compound  symmetry  system  method  E$_{strain}$ [meV per atom]  average in-plane stress (tensile positive) [GPa]
Ag2HgGeS4  I-42m  -2% biaxial strain in the (001) plane  PET-OMAD-S (machine-learned potential)  2.942  -1.061